First-principles data

Calculations on a 2D sheet of ordered InSiTe₂.₅S₀.₅ with PBEsol+D3(BJ) (remark: doubtful) yield an electron affinity of 4.55 eV. With HSE06 hybrid DFT, we obtain for the ordered Cs₀.₅Rb₀.₅InO (010) surface (space group No. 8) (7.1 Å film) (remark: doubtful: the cells may differ in a second way, such as a distortion that only some of them made, so their differences needn't come from the stated change) an electron affinity of 1.97 eV. Calculations on the (100) surface of ScCuSSe (space group C2/m) (18.6 Å film) with HISS yield an electron affinity of 3.42 eV. Calculations on the (100) surface of LuBiO3 (space group Pnma) (12.2 Å film) with HISS+SOC yield an electron affinity of 2.90 eV. Calculations on the (100) surface of YBO2Se (space group Cmc21) (11.2 Å film) with TASK yield an electron affinity of 1.25 eV. With GGA-PBEsol, we obtain for the M-gadolinium tantalate (010) surface (5.5 Å film) an electron affinity of 4.41 eV. With GGA-PBEsol, we obtain for the ordered GaP₀.₇₅Sb₀.₂₅ (100) surface (space group No. 121) (11.2 Å film) an electron affinity of 4.53 eV. Calculations on a 2D sheet of TeAsI (space group No. 11) (3 layers) with r2SCAN+D3(BJ) yield an electron affinity of 4.45 eV. Calculations on a sheet of Ge3As2P (space group C2/m) (2 layers) with r2SCAN+D3(BJ) yield an electron affinity of 3.93 eV. With GGA-PBEsol, we obtain for the (001) surface of BaTiS4 (space group C2/c) (11.1 Å film) an electron affinity of 4.01 eV. With BLYP, we obtain for the ordered Mg₀.₅Zn₀.₅S (110) surface (space group No. 122) (7.8 Å film) an electron affinity of 2.79 eV. Calculations on the ordered Sn₀.₂₅Ge₀.₇₅Se₀.₇₅Te₀.₂₅ (112̄0) surface (space group No. 160) (4.0 Å film) with HSE06 hybrid DFT yield an electron affinity of 3.72 eV. Calculations on the NiY₂F₈ (110) surface (space group No. 12) (16.5 Å film) with SOGGA yield an electron affinity of 4.16 eV. With HISS, we obtain for a 2D sheet of palladium tetrafluoride (space group No. 64) (1 layer) (remark: doubtful) an electron affinity of 10.02 eV. Calculations on the (100) surface of InAlS2 (space group I4/mcm) (11.7 Å film) with r2SCAN meta-GGA yield an electron affinity of 5.14 eV. With r2SCAN meta-GGA, we obtain for a neutral S-on-In antisite defect (S_In) (next to 1 Ga and 3 Se) in a sheet of ordered In₀.₇₅Ga₀.₂₅Se₀.₇₅S₀.₂₅ (32-atom cell) (remark: doubtful) an electron affinity of 5.55 eV. Calculations on the α-Cu₂BaSe₂ (001) surface (10.6 Å film) with HSE12s yield an electron affinity of 1.91 eV. Calculations on a 2D sheet of BiSnSbTe₄ with rVV10 yield an electron affinity of 4.47 eV. Calculations on the Ag₂GeS₂Se (110) surface (space group No. 36) (6.0 Å film) with HSE12s yield an electron affinity of 3.73 eV. Calculations on a sheet of Pt2SSe3 with optB88-vdW (remark: doubtful) yield an electron affinity of 4.78 eV. With HSE06+D3, we obtain for a 2D sheet of ordered Ga₀.₅Al₀.₅Se₀.₅S₀.₅ (space group No. 156) (2 layers) (remark: doubtful) an electron affinity of 3.22 eV. Calculations on the AuLaO (101) surface (space group No. 129) (10.6 Å film) with HSE12s yield an electron affinity of 3.26 eV. With optPBE-vdW, we obtain for the (110) surface of K3NbSe2Te2 (space group Fmm2) (20.2 Å film) an electron affinity of 3.93 eV. Calculations on the (11-20) surface of Y2CF2 (space group P-3m1) (9.1 Å film) with r2SCAN meta-GGA yield an electron affinity of 1.83 eV.